Computed values

Crystal	Case	Functional	Remark	E$_B$(O 1s) (adsorbate-free surface E$_{vac}$ = 0, calibrated to one experimental line) [eV]	O 1s BE shift from the substrate signal [eV]	ΔBE_initial(O 1s) vs. substrate peak [eV]	Core-hole screening contribution to the O 1s BE shift relative to the substrate signal [eV]
hydroxyl-covered monoclinic HfO$_2$(001) with a bridging OH density of 7.6 × 10¹⁴ cm⁻²	O atom (bonded to H and C; donating an H bond to O) of intact adsorbed acetic acid, coverage 0.95 per nm²	r2SCAN ΔSCF on r2SCAN+rVV10 geometries	its lab check passed, but had no case like this; at best metastable, as a reacted form is lower	538.95	3.65	2.02	1.63
α-cristobalite SiO$_2$(101) surface with 4.9 single silanol groups per nm²	O atom (in C4H10GaO3; bonded to O and C) of the adsorbed product of the step O-GaEt2* + O3 → O-GaEt(OOOEt)* (earlier: GaEt3 binds at O-H and loses Et as C2H6), coverage 0.61 per nm²	r2SCAN ΔSCF on r2SCAN+rVV10 geometries	its lab check passed, but had no case like this; the product may have lower forms	538.69	0.72	1.15	-0.43